Computed values

HISS gives Os on Hf's site in monoclinic HfO2 [P21/c] (net spin 2 μB at charge +2 and 3 μB at charge +1) (remark: a lower electronic state was found; the host also self-traps holes; such values missed their lab check) a classical (Franck-Condon) emission energy for radiative hole capture at charge +1 of 0.07 eV and a vertical photoionization energy for hole emission from charge state +2 of 3.46 eV.